Calculated properties

Task: estimate the DFT-LDA result for the (11-20) surface of Ga3Al2As2Sb3 (R3m) (6.4 Å film).
Answer: electron affinity 4.8 eV

Q: What does DFT (PBE) give for a (010)-oriented TaWMo surface (Fmm2) (6.9 Å film)?
A: The work function is 4.8 eV.

Q: What does optB88-vdW give for an atomically thin sheet of ordered NbW0.5Mo0.5S4 (Cm) (1 layer)?
A: The work function is 6.2 eV.

Task: estimate the DFT (PBE) result for a (10-10)-oriented TaMoN2 surface (P-3m1) (5.0 Å film) (remark: doubtful).
Answer: density of states within about 0.2 eV of the Fermi level 0.360 states/eV per atom

Task: estimate the HSE03 result for a (11-20)-oriented ScGaAlN3 surface (P3m1) (9.7 Å film).
Answer: ionization potential 5.0 eV

Q: What does DFT (PBEsol) give for a zinc substitutional on magnesium (next to 10 Mg and 2 Pb) in Mg5Pb (P-62m) (1 in 30)?
A: The substitution energy is 0.2 eV.

Q: What does DFT-LDA give for ordered Ba0.5Sr0.5FCl (Imma)?
A: The electron effective mass is 0.57 m_e.

Task: estimate the PBE+D3(BJ) result for a sheet of WS2 (P63/mmc) (1 layer).
Answer: electron effective mass 0.32 m_e